Relaxed structures from a DFT study of Cu(cyclo[CCHCHCHCH]) adsorbed on Al/Cu-terminated θ-CuAl2(101)

They can include metastable forms and reference structures, such as a clean host or a free molecule. Learned potentials proposed many of the starting structures, and made any amorphous part.

A slab (Al48C5Cu25H4), relaxed in rev-vdW-DF2 with the first 30 atoms held:
82
Lattice="12.0884 0 0 -3.0221 11.6434 0 0 0 22.5" pbc="T T F"
Al 3.979 2.763 6
Al 10.023 2.763 6
Al 0.957 6.644 6
Al 7.001 6.644 6
Al -2.065 10.525 6
Al 3.979 10.525 6
Cu 0 1.254 6.348
Cu 6.044 1.254 6.348
Cu 3.022 5.135 6.348
Cu 9.066 5.135 6.348
Cu 0 9.016 6.348
Cu 6.044 9.016 6.348
Al 0.957 3.626 6.696
Al 7.001 3.626 6.696
Al 3.979 7.507 6.696
Al 10.023 7.507 6.696
Al 0.957 11.388 6.696
Al 7.001 11.388 6.696
Al 2.065 1.235 7.896
Al 8.11 1.235 7.896
Al -0.957 5.116 7.896
Al 5.088 5.116 7.896
Al 2.065 8.997 7.896
Al 8.11 8.997 7.896
Cu 3.022 3.607 8.244
Cu 9.066 3.607 8.244
Cu 0 7.488 8.244
Cu 6.044 7.488 8.244
Cu 3.022 11.369 8.244
Cu 9.066 11.369 8.244
Al 5.084 2.094 8.614
Al 11.11 2.072 8.584
Al 2.053 5.95 8.611
Al 8.081 5.965 8.579
Al -0.966 9.85 8.597
Al 5.079 9.848 8.598
Al 0.948 3.543 9.76
Al 7.022 3.582 9.832
Al 10.041 7.448 9.751
Al 3.983 7.455 9.754
Al 7.027 11.318 9.772
Al 0.971 11.354 9.765
Cu 9.052 2.021 10.139
Cu 3.007 9.796 10.13
Cu 3.013 2.091 10.213
Cu 0.006 5.917 10.157
Cu 6.038 5.961 10.201
Cu 9.059 9.805 10.153
Al 4.067 4.461 10.35
Al 7.051 0.443 10.486
Al 0.972 0.49 10.487
Al 10.058 4.346 10.492
Al 0.948 8.272 10.5
Al 6.994 8.278 10.517
Al 8.145 5.91 11.515
Al 5.112 1.923 11.63
Al 11.022 1.979 11.671
Al 2.068 5.865 11.659
Al 4.994 9.716 11.739
Al -1.006 9.759 11.68
Cu 3.037 0.422 12.049
Cu 9.091 0.364 12.044
Cu 0.005 4.3 12.032
Cu 2.977 8.201 12.017
Cu 9.103 8.192 12.041
Cu 6.118 4.289 12.129
Al -1.328 6.417 12.346
Al 1.669 10.296 12.347
Al 1.452 2.35 12.436
Al 7.722 2.401 12.362
Al 4.823 6.704 12.386
Al 7.713 10.249 12.37
Cu 3.518 3.677 12.57
C 5.18 5.394 13.815
H 7.369 5.353 14.295
C 4.095 4.571 14.39
C 6.382 4.898 14.402
H 3.092 4.978 14.554
C 4.698 3.663 15.327
C 6.069 3.852 15.326
H 4.148 2.953 15.945
H 6.796 3.305 15.925

A slab (Al48C5Cu25H4), relaxed in rev-vdW-DF2 with the first 30 atoms held:
82
Lattice="12.0884 0 0 -3.0221 11.6434 0 0 0 22.5" pbc="T T F"
Al 3.979 2.763 6
Al 10.023 2.763 6
Al 0.957 6.644 6
Al 7.001 6.644 6
Al -2.065 10.525 6
Al 3.979 10.525 6
Cu 0 1.254 6.348
Cu 6.044 1.254 6.348
Cu 3.022 5.135 6.348
Cu 9.066 5.135 6.348
Cu 0 9.016 6.348
Cu 6.044 9.016 6.348
Al 0.957 3.626 6.696
Al 7.001 3.626 6.696
Al 3.979 7.507 6.696
Al 10.023 7.507 6.696
Al 0.957 11.388 6.696
Al 7.001 11.388 6.696
Al 2.065 1.235 7.896
Al 8.11 1.235 7.896
Al -0.957 5.116 7.896
Al 5.088 5.116 7.896
Al 2.065 8.997 7.896
Al 8.11 8.997 7.896
Cu 3.022 3.607 8.244
Cu 9.066 3.607 8.244
Cu 0 7.488 8.244
Cu 6.044 7.488 8.244
Cu 3.022 11.369 8.244
Cu 9.066 11.369 8.244
Al 5.083 2.094 8.615
Al 11.108 2.072 8.584
Al 2.053 5.95 8.611
Al 8.08 5.964 8.581
Al -0.967 9.849 8.598
Al 5.078 9.848 8.598
Al 0.947 3.543 9.76
Al 7.021 3.582 9.834
Al 10.04 7.447 9.752
Al 3.983 7.454 9.755
Al 7.026 11.319 9.772
Al 0.971 11.354 9.765
Cu 9.049 2.021 10.139
Cu 3.006 9.796 10.13
Cu 3.011 2.091 10.214
Cu 0.003 5.916 10.157
Cu 6.038 5.961 10.204
Cu 9.057 9.804 10.153
Al 4.068 4.461 10.348
Al 7.049 0.442 10.486
Al 0.971 0.488 10.485
Al 10.056 4.346 10.492
Al 0.947 8.271 10.5
Al 6.994 8.276 10.517
Al 8.141 5.908 11.522
Al 5.109 1.92 11.63
Al 11.018 1.978 11.668
Al 2.067 5.866 11.652
Al 4.994 9.715 11.739
Al -1.007 9.758 11.68
Cu 3.035 0.421 12.05
Cu 9.088 0.364 12.045
Cu 0.006 4.298 12.031
Cu 2.977 8.2 12.017
Cu 9.102 8.191 12.042
Cu 6.108 4.287 12.133
Al -1.33 6.415 12.346
Al 1.667 10.294 12.347
Al 1.439 2.337 12.441
Al 7.716 2.399 12.363
Al 4.822 6.701 12.391
Al 7.71 10.248 12.37
Cu 3.498 3.668 12.558
C 5.16 5.382 13.818
H 7.341 5.317 14.325
C 4.061 4.564 14.374
C 6.349 4.87 14.417
H 3.061 4.982 14.533
C 4.643 3.642 15.312
C 6.016 3.819 15.329
H 4.078 2.934 15.916
H 6.73 3.261 15.932

A slab (Al48C5Cu25H4), relaxed in rev-vdW-DF2 with the first 30 atoms held:
82
Lattice="12.0884 0 0 -3.0221 11.6434 0 0 0 22.5" pbc="T T F"
Al 3.979 2.763 6
Al 10.023 2.763 6
Al 0.957 6.644 6
Al 7.001 6.644 6
Al -2.065 10.525 6
Al 3.979 10.525 6
Cu 0 1.254 6.348
Cu 6.044 1.254 6.348
Cu 3.022 5.135 6.348
Cu 9.066 5.135 6.348
Cu 0 9.016 6.348
Cu 6.044 9.016 6.348
Al 0.957 3.626 6.696
Al 7.001 3.626 6.696
Al 3.979 7.507 6.696
Al 10.023 7.507 6.696
Al 0.957 11.388 6.696
Al 7.001 11.388 6.696
Al 2.065 1.235 7.896
Al 8.11 1.235 7.896
Al -0.957 5.116 7.896
Al 5.088 5.116 7.896
Al 2.065 8.997 7.896
Al 8.11 8.997 7.896
Cu 3.022 3.607 8.244
Cu 9.066 3.607 8.244
Cu 0 7.488 8.244
Cu 6.044 7.488 8.244
Cu 3.022 11.369 8.244
Cu 9.066 11.369 8.244
Al 5.048 2.068 8.576
Al 11.112 2.085 8.591
Al 8.078 5.956 8.595
Al -0.971 9.84 8.583
Al 5.071 9.842 8.595
Al 2.07 5.971 8.651
Al 7.018 3.549 9.68
Al 0.958 11.332 9.741
Al 7.008 11.331 9.737
Al 0.948 3.571 9.76
Al 4.022 7.471 9.788
Al 10.021 7.452 9.761
Cu 2.984 2.041 10.144
Cu 9.057 2.06 10.132
Cu 3 9.807 10.13
Cu 9.066 9.808 10.119
Cu -0.051 5.922 10.156
Cu 6.06 5.92 10.236
Al 7.081 8.227 10.429
Al 0.944 0.505 10.496
Al 7.029 0.472 10.464
Al 3.925 4.396 10.513
Al 0.943 8.277 10.483
Al 9.843 4.458 10.627
Al 5.008 1.866 11.63
Al 11.071 2.015 11.634
Al 1.989 5.924 11.715
Al -1.004 9.769 11.655
Al 5.011 9.79 11.679
Cu 5.996 4.117 11.854
Cu 2.994 0.416 12.031
Cu 9.091 0.428 11.999
Cu -0.021 4.32 12.032
Cu 2.981 8.22 12.005
Cu 9.108 8.243 12.063
Al 7.93 5.97 12.184
Al 7.667 2.414 12.31
Al 1.635 2.529 12.336
Al 1.674 10.326 12.34
Al 7.861 10.457 12.288
Al -1.357 6.447 12.353
Al 4.705 6.508 12.387
Cu 6.698 8.366 12.843
C 5.936 6.616 13.944
H 6.961 4.63 14.12
C 7.086 5.717 14.192
C 6.123 7.71 14.844
H 5.409 8.525 14.993
C 7.85 6.277 15.278
C 7.287 7.482 15.649
H 8.732 5.815 15.722
H 7.666 8.165 16.408

A slab (Al48C5Cu25H4), relaxed in rev-vdW-DF2 with the first 30 atoms held:
82
Lattice="12.0884 0 0 -3.0221 11.6434 0 0 0 22.5" pbc="T T F"
Al 3.979 2.763 6
Al 10.023 2.763 6
Al 0.957 6.644 6
Al 7.001 6.644 6
Al -2.065 10.525 6
Al 3.979 10.525 6
Cu 0 1.254 6.348
Cu 6.044 1.254 6.348
Cu 3.022 5.135 6.348
Cu 9.066 5.135 6.348
Cu 0 9.016 6.348
Cu 6.044 9.016 6.348
Al 0.957 3.626 6.696
Al 7.001 3.626 6.696
Al 3.979 7.507 6.696
Al 10.023 7.507 6.696
Al 0.957 11.388 6.696
Al 7.001 11.388 6.696
Al 2.065 1.235 7.896
Al 8.11 1.235 7.896
Al -0.957 5.116 7.896
Al 5.088 5.116 7.896
Al 2.065 8.997 7.896
Al 8.11 8.997 7.896
Cu 3.022 3.607 8.244
Cu 9.066 3.607 8.244
Cu 0 7.488 8.244
Cu 6.044 7.488 8.244
Cu 3.022 11.369 8.244
Cu 9.066 11.369 8.244
Al 5.051 2.069 8.573
Al 11.106 2.083 8.589
Al 2.076 5.979 8.63
Al 8.082 5.952 8.605
Al -0.991 9.837 8.577
Al 5.064 9.855 8.564
Al 7.019 3.542 9.704
Al 0.945 11.332 9.718
Al 0.96 3.566 9.759
Al 3.99 7.498 9.784
Al 10.029 7.454 9.779
Al 7.02 11.325 9.762
Cu 2.99 2.027 10.143
Cu 9.049 2.039 10.138
Cu -0.025 5.928 10.143
Cu 6.017 5.909 10.157
Cu 3 9.808 10.185
Cu 9.065 9.811 10.153
Al 7.083 8.258 10.369
Al 0.927 0.51 10.505
Al 6.999 0.507 10.494
Al 3.99 4.301 10.485
Al 9.992 4.392 10.521
Al 0.964 8.268 10.521
Al 5.122 9.808 11.494
Al 1.987 5.877 11.641
Al 5.013 1.918 11.671
Al 11.067 2.018 11.656
Al 8.02 5.866 11.733
Al -1.025 9.757 11.655
Cu 6.079 4.192 11.931
Cu 2.961 0.44 12.036
Cu 9.107 0.429 12.025
Cu -0.002 4.31 12.027
Cu 2.979 8.247 12.144
Cu 9.061 8.176 12.086
Al 4.617 6.296 12.208
Al 1.639 2.533 12.344
Al 7.711 2.471 12.349
Al 1.615 10.382 12.282
Al -1.363 6.393 12.354
Al 7.715 10.269 12.364
Cu 6.601 7.971 12.777
C 5.059 7.428 13.899
C 3.903 8.295 14.159
H 3.987 9.385 14.169
H 5.359 5.298 14.549
C 4.694 6.164 14.493
C 2.965 7.575 14.967
C 3.432 6.279 15.147
H 2.042 7.988 15.374
H 2.928 5.483 15.692

A slab (Al48C5Cu25H4), relaxed in rev-vdW-DF2 with the first 30 atoms held:
82
Lattice="12.0884 0 0 -3.0221 11.6434 0 0 0 22.5" pbc="T T F"
Al 3.979 2.763 6
Al 10.023 2.763 6
Al 0.957 6.644 6
Al 7.001 6.644 6
Al -2.065 10.525 6
Al 3.979 10.525 6
Cu 0 1.254 6.348
Cu 6.044 1.254 6.348
Cu 3.022 5.135 6.348
Cu 9.066 5.135 6.348
Cu 0 9.016 6.348
Cu 6.044 9.016 6.348
Al 0.957 3.626 6.696
Al 7.001 3.626 6.696
Al 3.979 7.507 6.696
Al 10.023 7.507 6.696
Al 0.957 11.388 6.696
Al 7.001 11.388 6.696
Al 2.065 1.235 7.896
Al 8.11 1.235 7.896
Al -0.957 5.116 7.896
Al 5.088 5.116 7.896
Al 2.065 8.997 7.896
Al 8.11 8.997 7.896
Cu 3.022 3.607 8.244
Cu 9.066 3.607 8.244
Cu 0 7.488 8.244
Cu 6.044 7.488 8.244
Cu 3.022 11.369 8.244
Cu 9.066 11.369 8.244
Al 5.098 2.094 8.602
Al 11.119 2.076 8.593
Al 2.06 5.963 8.611
Al 8.077 5.954 8.581
Al -0.969 9.846 8.597
Al 5.079 9.857 8.595
Al 3.98 7.479 9.727
Al 0.971 3.557 9.761
Al 10.027 7.452 9.761
Al 0.983 11.328 9.763
Al 7.021 11.313 9.781
Al 7.003 3.581 9.855
Cu 3.017 2.04 10.145
Cu 9.054 2.034 10.139
Cu -0.013 5.925 10.144
Cu 3.027 9.807 10.149
Cu 6.012 5.928 10.162
Cu 9.063 9.811 10.151
Al 7.03 8.294 10.398
Al 0.966 0.499 10.507
Al 7.03 0.476 10.493
Al 10.068 4.343 10.504
Al 4.021 4.36 10.502
Al 0.945 8.281 10.487
Al 8.117 5.899 11.521
Al 5.065 1.981 11.628
Al 2.016 5.885 11.642
Al 11.086 1.988 11.66
Al -1.011 9.765 11.666
Al 4.976 9.757 11.814
Cu 3.046 0.429 12.033
Cu 9.096 0.408 12.03
Cu 0.035 4.302 12.036
Cu 2.964 8.206 12.014
Cu 9.094 8.191 12.066
Cu 6.112 4.305 12.204
Al 1.655 2.499 12.347
Al -1.333 6.402 12.342
Al 4.638 6.475 12.292
Al 7.706 2.437 12.379
Al 1.654 10.291 12.36
Al 7.723 10.287 12.369
Cu 6.597 8.063 12.815
C 5.622 5.465 13.777
H 7.559 6.506 14.295
C 6.464 6.563 14.322
H 3.583 4.835 14.433
C 4.448 5.485 14.582
C 5.787 7.102 15.467
C 4.561 6.466 15.605
H 6.19 7.873 16.123
H 3.804 6.686 16.355
